Computed values

clean anatase-TiO2(101) slab, C atom (bonded to 3 H and Al; one of 2 alike) of intact adsorbed AlMe3, coverage 0.86 per nm² by r2SCAN on r2SCAN+rVV10 geometries -> C Bader charge (ground state) -0.71 e, final-state partial charge on C from Bader analysis, including the charge of the core hole -1.37 e, core-hole-induced increase in the adsorbate's Bader electron count (overestimates CT) 0.12
4H-silicon carbide [#186], O–C complex (O_i–C_i), 4H polytype, charge -2, on the C site with 4 Si at 1.88 to 1.90 Å by r2SCAN -> Bader atomic charge at a single C site (distance to defect centre: 0.7 Å) -0.89 e, Bader atomic charge at a single C site (distance to defect centre: 1.7 Å) -1.96 e, Bader atomic charge at a single Si site (distance to defect centre: 2.0 Å) 2.79 e, Si Bader charge averaged over 2 atoms located 2.1 Å from the center of the defect 2.75 e, Bader atomic charge at a single C site (distance to defect centre: 2.3 Å) -2.68 e, Bader atomic charge at a single Si site (distance to defect centre: 2.3 Å) 2.77 e